First-principles data

| formula | case | functional | remark | result |
|---|---|---|---|---|
| interstitial O at the coincidence interface of C54 TiSi2(001) with bcc Ta(110) | one solute atom per 1.18 nm², matched at 6:15 surface cells, rotated by 10.7°, Ta strained by 1.6% and 0.2%, with a the shortest axis and c the longest | DFT (r2SCAN) | not checked against measurements; an idealized interface, with no sites tried inside the Ta; the conductor would break within itself first | E_FS^seg, bulk TiSi2 interstitial site to TiSi2 fracture surface (negative if bound) -3.44 eV |
| interstitial F at the coincidence interface of C54 TiSi2(001) with Ru(0001) | interfacial solute concentration 1 atom per 0.79 nm², surface meshes matched 1:3, azimuthal rotation 29.9°, epitaxial strains in Ru of 2% and 1.4%, Miller indices for a < b < c | DFT (r2SCAN) | not checked against measurements; an idealized interface, with no sites tried inside the Ru; the conductor would break within itself first | free-surface segregation energy from an interstitial site in bulk TiSi2 (negative if bound) (solute on the Ru fracture surface) -3.05 eV |